Computed values

Si(111) with a monolayer of H (one on each outermost Si atom), etch step (*Si)GeHCl2 + HF(g) + H2O(g) → *SiH + GeHCl2F(g) + H2O(g) (HF breaking the last Ge-Si back bond, with H2O as the proton's relay), cell area 1.15 nm² by rev-vdW-DF2//r2SCAN+rVV10 (remark: r2SCAN+rVV10 missed its lab check on barriers) -> barrier height ΔE‡ above the adsorbed pre-reaction complex 2.05 eV, transition-state energy relative to the separated reactants 1.23 eV, transition-state energy relative to the adsorbed products 1.56 eV
otherwise H-terminated Si(001)-(2×1), reaction F* + H* → HF(g) (recombinative desorption) at the two atoms of one dimer (Ge-F and Ge-H), 2.36 nm² supercell by rev-vdW-DF2//r2SCAN+rVV10 (remark: r2SCAN+rVV10 missed its lab check on barriers) -> Ea 1.61 eV, barrier for the back reaction of the adsorbed products 0.33 eV, overall energy barrier including desorption (largest rise from any state to a later one) 1.61 eV
OH-terminated amorphous Al₂O₃ (7.2 OH nm⁻²), reaction OH* + pyrrole → NC4H4* + H2O, surface cell area 1.11 nm² by rev-vdW-DF2//r2SCAN+rVV10 (remark: r2SCAN+rVV10 missed its lab check on barriers; includes a surface proton's move; one patch of a glass that a learned potential made; other bonds change too; the slab has a lower form) -> barrier height measured from the adsorbed state 1.07 eV
bare amorphous InGaZnO4, etch step CH3F(g) → CH3 (on 1 O) + F (on 1 In and 1 Zn) (CH3F breaking its C-F bond), 1.16 nm² cell by r2SCAN+rVV10 (remark: not checked against measurements; one patch of a glass that a learned potential made) -> barrier height measured from the adsorbed state 1.68 eV, transition-state energy relative to the separated reactants 0.84 eV, energy barrier for the back reaction 1.39 eV
aminated monoclinic HfO2(001), with 3.8 bridging NH2 and 3.8 bridging OH per nm², reaction N-H* + MoO2Cl2 → N-MoO2Cl* + HCl (first ligand exchange), 1.06 nm² cell by r2SCAN+rVV10 (remark: this method missed its lab check on barriers; a higher saddle may lie on the way; a lower path may exist) -> ΔE‡ (from the adsorbed state) 1.63 eV, transition-state energy relative to the separated reactants -0.29 eV, reverse barrier from an intermediate 0.95 eV, overall energy barrier including desorption (largest rise from any state to a later one) 2.11 eV
methylated amorphous SiO2 (a model of SiOCH), with 2.8 Si-CH3 and 1.4 OH per nm², reaction C8H18O3P* + H* → OctPO3H2 at a full inhibitor layer of octylphosphonic acid (bound by OctPO3H2 + OH* → PC8H18O3* + H2O; 0.7 per nm²), 1.45 nm² cell by r2SCAN+rVV10 (remark: this method missed its lab check on layers' densities and losses; crowded by its periodic images; one patch of a glass that a learned potential made; the products lie above the transition state; the saddle may be that of another motion; the slab may have a lower form) -> Ea 0.95 eV
clean Si₀.₇₅Ge₀.₂₅(001)-(2×1), coherently strained to the Si lattice constant (−1.0%), reaction SiH2Cl2(g) → SiHCl2* + H* (dissociative adsorption) at the two atoms of one dimer (bare Si and bare Si), 2.36 nm² supercell by r2SCAN+rVV10 (remark: this method missed its lab check on barriers; one random arrangement of the alloy) -> ΔE‡ (from the adsorbed state) 0.32 eV, transition-state energy relative to the separated reactants -0.08 eV, activation energy for the back reaction 2.33 eV, max(Ej − Ei) over all states i and later states j of the reaction path 0.32 eV
hydroxylated monoclinic ZrO₂(-111) facet bearing 4.5 bridging OH groups per square nanometer, reaction Hf(NO3)4 → Hf(NO3)3* + NO3*, surface cell area 1.33 nm² by rev-vdW-DF2//r2SCAN+rVV10 (remark: r2SCAN+rVV10 missed its lab check on barriers; a higher saddle may lie on the way; includes a rearrangement of the surface; the adsorbed molecule has a nearly broken bond) -> barrier height measured from the adsorbed state 0.76 eV
hydroxylated hexagonal La2O3(0001), with 10.0 OH per nm², etch step *La + *OH + HBr(g) → *La-Br + H2O(g) (HBr turning OH into H2O), 1.20 nm² supercell by RPBE//r2SCAN+rVV10 (remark: not checked against measurements; a higher saddle may lie on the way; a lower path may exist; the saddle covers only a later part of the step; the saddle may be that of another motion; the surface has many forms, and lower ones may exist; the surface is metastable, as it has a lower form) -> barrier height measured from the initial state of the reaction path 0.45 eV, transition-state energy relative to the separated reactants -1.13 eV
unpassivated clean GaAs(110) surface, reaction PH3(g) → PH2* + H* (dissociative adsorption; PH2 goes to the Ga atom and H to the As atom) at two bonded surface atoms (bare Ga and bare As), 1.35 nm² supercell by ωB97M-V//r2SCAN+rVV10 (remark: r2SCAN+rVV10 missed its lab check on barriers) -> ΔE‡ (from the adsorbed state) 1.69 eV, transition-state energy relative to the separated reactants 0.90 eV, activation energy for the back reaction 1.45 eV
amorphous Si3N4 with 4.3 NH2 and 4.3 NH per nm², reaction NH2* + benzaldehyde → N=C7H6* + H2O, 1.16 nm² cell by ωB97M-V//r2SCAN+rVV10 (remark: r2SCAN+rVV10 missed its lab check on barriers; its edge-sharing tetrahedra may be unusually reactive; one patch of a glass that a learned potential made; the saddle may be that of another motion; the slab has a lower form) -> barrier height measured from the adsorbed state 1.76 eV, transition-state energy relative to the separated reactants 0.91 eV
uncovered Rh(111) surface, reaction TiCl3* → TiCl2* + Cl* (further dissociation; following TiCl4 → TiCl3* + Cl*; the grafted Ti is bonded to three Rh of the surface), 0.99 nm² supercell by RPBE//r2SCAN+rVV10 (remark: not checked against measurements; its electronic state is in doubt; r2SCAN+rVV10's magnetism here may be an artefact) -> Ea 0.44 eV, activation energy for the back reaction -0.03 eV
H-covered GaN(000-1), reaction H* + H* → H2(g) (recombinative desorption) at two neighbouring top atoms (N-H and N-H), H on three top atoms in four, 1.05 nm² cell by r2SCAN+rVV10 (remark: this method missed its lab check on barriers; a lower path may exist; a spin crossing wasn't calculated; an unconfirmed saddle) -> Ea 5.40 eV
OH-terminated amorphous Ta₂O₅ (4.7 OH nm⁻²), reaction MoOF4 → MoOF3* + F*, surface cell area 1.27 nm² by rev-vdW-DF2//r2SCAN+rVV10 (remark: r2SCAN+rVV10 missed its lab check on barriers; includes a surface proton's move; one patch of a glass that a learned potential made; the slab has a lower form) -> barrier height measured from the adsorbed state 0.65 eV
otherwise clean Ge(001)-2×1 with in-plane strain ε∥ = +1.5%, reaction H* + H* → H2(g) (recombinative desorption) at neighbouring atoms of two dimers in one row (Ge-H and Ge-H), 2.64 nm² supercell by rev-vdW-DF2//r2SCAN+rVV10 (remark: r2SCAN+rVV10 missed its lab check on barriers) -> Ea 1.30 eV, barrier for the back reaction of the adsorbed products 0.71 eV
clean (110) surface of tungsten, reaction Hhfac → C5HF6O2* + H* (by C-H scission; Hhfac = hexafluoroacetylacetone (enol)), surface cell area 1.13 nm² by optB88-vdW//r2SCAN+rVV10 (remark: r2SCAN+rVV10 missed its lab check on barriers) -> barrier height measured from the adsorbed state 1.27 eV, transition-state energy relative to the separated reactants -1.92 eV
amorphous TiO2 with 4.1 OH per nm², reaction MoO2Br2 → MoO2Br* + Br*, 1.46 nm² cell by rev-vdW-DF2//r2SCAN+rVV10 (remark: r2SCAN+rVV10 missed its lab check on barriers; one patch of a glass that a learned potential made; the saddle may be that of another motion) -> barrier height measured from the adsorbed state 0.31 eV, transition-state energy relative to the separated reactants -0.69 eV
bare cubic TaN(100), distorted, reaction MoO2Cl2 → MoO2Cl* + Cl*, 1.54 nm² cell by optB88-vdW//r2SCAN+rVV10 (remark: r2SCAN+rVV10 missed its lab check on barriers; a higher saddle may lie on the way; a structure isn't fully relaxed; its electronic state is in doubt; the ideal slab's distortion is peculiar to this cell; the saddle may be that of another motion) -> barrier height measured from the adsorbed state 0.91 eV, transition-state energy relative to the separated reactants -5.08 eV
clean (111) surface of copper, reaction PhPO3H2 → C6H6O3P* + H* (by O-H scission; PhPO3H2 = phenylphosphonic acid), surface cell area 0.88 nm² by r2SCAN+rVV10 (remark: this method missed its lab check on barriers) -> barrier height measured from the adsorbed state 0.50 eV, transition-state energy relative to the separated reactants -0.93 eV
clean (110) surface of molybdenum, reaction MoF6 → MoF4* + F* + F* (in which further bonds part too), surface cell area 1.12 nm² by RPBE//r2SCAN+rVV10 (remark: r2SCAN+rVV10 missed its lab check on barriers) -> barrier height measured from the adsorbed state 0.05 eV, transition-state energy relative to the separated reactants -1.36 eV
uncovered Ir(111) surface, reaction BCl3 → BCl2* + Cl* (dissociative adsorption), 1.02 nm² supercell by r2SCAN+rVV10 (remark: this method missed its lab check on barriers) -> ΔE‡ (from the adsorbed state) 0.08 eV, transition-state energy relative to the separated reactants -1.29 eV, activation energy for the back reaction 0.42 eV, max(Ej − Ei) over all states i and later states j of the reaction path 0.08 eV
OH-covered wurtzite ZnO(0001) with 5.6 bridging OH groups per nm², reaction OH* + MeSO3H → O3SMe* + H2O (surface group's replacement), 1.08 nm² supercell by r2SCAN+rVV10 (remark: not checked against measurements; no saddle was found; the polar slab has an unscreened field; the product isn't quite the equation's) -> forward barrier from the beginning of the reaction path 0.00 eV, overall energy barrier including desorption (largest rise from any state to a later one) 1.23 eV
unpassivated (111)-oriented CoSi₂ with a terminal Si-Co-Si trilayer, reaction SiMe3(NMe2) → SiMe3* + NMe2* (SiMe3(NMe2) = (dimethylamino)trimethylsilane), surface cell area 1.10 nm² by rev-vdW-DF2//r2SCAN+rVV10 (remark: r2SCAN+rVV10 missed its lab check on barriers) -> barrier height measured from the adsorbed state 1.27 eV, transition-state energy relative to the separated reactants 0.35 eV